Simulation summary

Task: estimate the r2SCAN on r2SCAN+rVV10 geometries result for a surface Si atom (bonded to 3 Si, and to Hf of the adsorbate; 1.1 Å below the adsorbate-free surface's top heavy atom) beside reacted HfCl4 (split into Cl3Hf (on Si) and Cl (on Si)) on bare Si(111), with adatoms and rest atoms (2×2) (adsorption density 0.65 nm⁻²) (remark: the real surface's full reconstruction is left out; other products may be lower).
Answer: Bader charge of Si (ground state) -0.19 e and Bader charge of Si (with the core hole, counting its charge) -1.26 e

Q: What does r2SCAN+rVV10 give for single Pt atom on suspended single-layer 1H-MoS2 with one V_S in the top face (adsorbed from below) (remark: this method missed its lab check)?
A: The height above the sheet's mid-plane is -2.70 Å.